Calculations on a sheet of InGaSeTe with PBE+D3(BJ) (remark: doubtful) yield an ionization potential of 4.84 eV.
Calculations on Al1 La2 Pt1 Si2 in Imm2, #44 with PBE yield a formation energy of -0.90 eV per atom.
Calculations on C1 Hf2 N2 Zr1(110) in I4mm, #107 (thickness t = 4.5 Å) with PBEsol yield a mean distance to the nearest neighbour of 2.195 Å, a distance between the film's outermost nuclei of 2.390 Å and a shortest distance between two atoms of 2.119 Å.
With PBE, we obtain for Al1 N2 Sc1(110) in P4/mmm, #123 (thickness t = 17.2 Å) a calculated smallest direct gap of 1.054 eV.